Simulation summary

Calculations on a shorted capacitor of polar (Pca21) Hf0.5Zr0.5O2 (001) between Mo(110) electrodes (8 cation planes thick, ordered alloy, bcc Mo strained to fit the film, abrupt single-domain model, polarization counted from cubic fluorite, at the interface that the polarization points away from) with r2SCAN+rVV10 (remark: not checked against measurements) yield an areal density of contacts between zirconium in the film and molybdenum in the electrode of 13.9 per nm², a smallest interatomic separation between film-side Zr and electrode-side Mo of 2.93 Å and an average Zr(film)–Mo(electrode) contact distance of 3.41 Å.